DFT results

Calculations on W diffusion in bulk bcc Mo with DFT (PBEsol) (remark: the same calculation in r2SCAN missed its lab check) yield an energy of substitutional W relative to the lowest-energy W configuration there of 0.00 eV and a relative stability of the W_Mo–V_Mo pair (energy above the most stable W state there) of 2.97 eV.

With r2SCAN meta-GGA, we obtain for W diffusion along the coincidence-site-lattice interface between Cu(111) and β-Si3N4(0001) (9:1 coincidence cell, rotation angle 0°, Si3N4 strained by -0.3% and -0.3%) (remark: this method missed its lab check; an idealized interface) an energy of substitutional W relative to the lowest-energy W configuration there of 0.00 eV, a relative stability of the W_Cu–V_Cu pair (energy above the most stable W state there) of 0.55 eV and an energy of the W interstitial/interstitialcy relative to the lowest-energy W configuration there of 0.43 eV.